First-principles data

r²SCAN gives CdSO4 (I41/a, No. 88) a formation energy of -1.49 eV/atom. Measurements on CdSO4 (orthorhombic, Pmn21) find a formation enthalpy of -933 kJ/mol, or -1.61 eV/atom (298 K).

r²SCAN predicts that thallium tantalum telluride (Tl3TaTe4) (I-43m, No. 217) has a formation energy of -0.40 eV/atom.

r²SCAN predicts that RbAcHgTe3 (Cmcm) has a volume of 40.4 Å³/atom.

r2SCAN+rVV10 predicts that CaMn2P2 (P-3m1) has a density of 3.65 g/cm³, an energy above competing phases of -115 meV/atom and a cohesive energy of 4.23 eV/atom.

r²SCAN gives V4NiP (P4/mcc) a formation energy of -0.41 eV/atom.

HSE predicts that thallium copper sulfide (TlCuS) (P4/nmm, No. 129) has a calculated least direct gap of 1.54 eV.

GGA-PBE gives chromium fluoride (Cr2F5) (C2/c, No. 15) a formation energy of -2.46 eV/atom.

r2SCAN+rVV10 gives ZnSiP2 (P-4m2, No. 115) a density of 3.45 g/cm³, an energy above competing phases of 47 meV/atom and a cohesive energy of 3.75 eV/atom. In experiments on ZnSiP2 (I-42d), the density is 3.39 g/cm³ (X-ray).